With PBEsol, we obtain for RhNi2Si3 (P4/mmm, #123) a theoretical band gap of 0.0 eV. With rev-vdW-DF2, we obtain for HgZn3S3Se (R3m, #160) a theoretical band gap of 0.6 eV. With r2SCAN+rVV10, we obtain for the (311) surface of Pt3Al (Pm-3m) (4.7 Å film) a theoretical band gap of 0.0 eV. With HISS, we obtain for the (10-10) surface of hexagonal perovskite cesium vanadium trichloride (12.4 Å film) (remark: not the ground state) a theoretical band gap of 4.4 eV.